HSE06 ΔSCF on r2SCAN+rVV10 geometries gives an F atom (bonded to Ta; F-Ta 1.88 Å; one of 3 alike) of intact adsorbed TaF5 on unpassivated silicon (100) in the p(2×2) tilted-dimer structure (0.85 nm⁻² coverage) (remark: not checked against measurements; partly dissociated, with a bond stretched by over 18%; less sure, as electrons probably drifted into a level that the hole pulls down) a core-level F 1s binding-energy shift relative to F bonded to Ta in gaseous TaF<sub>5</sub>, a mean over 5 such atoms of -2.60 eV.
PBEsol predicts that the band of the rock of NH2 bonded to Si (the lower in wavenumber of 2 such; one mode per cell) at the reacting site after the step N-H* + Hf(NMe2)4 → N-Hf(NMe2)3* + HNMe2 on β-Si<sub>3</sub>N<sub>4</sub>(10-10) with surface densities of 4.5 nm⁻² for NH<sub>2</sub> and 4.5 nm⁻² for NH (supercell cross-section 1.3 nm²) (remark: not checked against measurements; the product may have lower forms; rough, from few k-points) has a total in-plane IR intensity per cell (both components added) of 200 km/mol.
r2SCAN with HSE06 band edges predicts that Sc<sub>Li</sub> in ferroelectric LiTaO<sub>3</sub> (at the chemical-potential limit giving the lowest formation energy, Δμ(Sc) = -3.05 eV, Δμ(Li) = -1.29 eV (elemental references)) (remark: not checked against measurements) has a ΔE<sub>f</sub>(q = +2) with the Fermi energy at the VBM of -8.06 eV and a defect formation energy E^f for a mid-gap Fermi level of -2.62 eV.
HSE06 predicts that O_i point defect near the interface of a-HfO<sub>2</sub> on a-InGaZnO<sub>4</sub> (amorphous InGaZnO<sub>4</sub> layer, 4.5 Å away from interface 2, bonded to 2 oxygen when the charge is +2, and to 1 indium and 2 zinc when it is -2) (remark: one site in one model; the glass itself may hold the carrier; not converged with the cell's size; this method missed its lab check) has a defect level (+2/+1) above E<sub>V</sub> of a-InGaZnO<sub>4</sub> of 0.62 eV, an E<sub>CBM</sub>(a-InGaZnO<sub>4</sub>) − ε(+2/+1) of 2.01 eV, a defect level (+2/+1) above E<sub>V</sub> of a-HfO<sub>2</sub> of 0.07 eV and an E<sub>CBM</sub>(a-HfO<sub>2</sub>) − ε(+2/+1) of 5.49 eV.